## clean β-Ga2O3(010) slab, surface Ga atom (bonded to 3 O, and to I of the adsorbate; 0.1 Å below the adsorbate-free surface's top heavy atom; one of 2 alike) beside reacted SiH2I2 (split into SiH2 (on O) and 2 × I (on Ga)), coverage 0.73 per nm²
r2SCAN ΔSCF on r2SCAN+rVV10 geometries results
remark: its lab check passed, but had no case like this; the surface is metastable, as it has a lower form; other products may be lower
XPS chemical shift of Ga 2p3/2 from the substrate component: 0.43 eV
Ga 2p3/2 XPS shift due to initial-state effects, measured from the substrate's own peak: 0.74 eV
relaxation contribution to the Ga 2p3/2 chemical shift with respect to the substrate peak: -0.31 eV